First-principles data

r2SCAN+rVV10 predicts that an unsupported (-101) nanosheet comprising 16 cationic layers of m-HfO2 (P21/c) (bare) (remark: not checked against measurements) has a mean cation q_Bader (cation layer 1 from the surface, two-face average) of 2.59 e, a mean cation q_Bader (cation layer 2 from the surface, two-face average) of 2.65 e, a mean cation q_Bader (cation layer 3 from the surface, two-face average) of 2.65 e, a mean cation q_Bader (cation layer 4 from the surface, two-face average) of 2.66 e, a mean cation q_Bader (cation layer 5 from the surface, two-face average) of 2.65 e and a mean cation q_Bader (cation layer 6 from the surface, two-face average) of 2.65 e.
r2SCAN+rVV10 predicts that a free-standing (011) film of 8 cation layers cut from monoclinic (P21/c) ZrO2 (with 1 × (O added as a peroxide) on each face per 38 Å² cell) (remark: not checked against measurements) has a mean cation q_Bader (cation layer 1 from the surface, two-face average) of 2.61 e, a mean cation q_Bader (cation layer 2 from the surface, two-face average) of 2.66 e, a mean cation q_Bader (cation layer 3 from the surface, two-face average) of 2.68 e and a mean cation q_Bader (cation layer 4 from the surface, two-face average) of 2.67 e.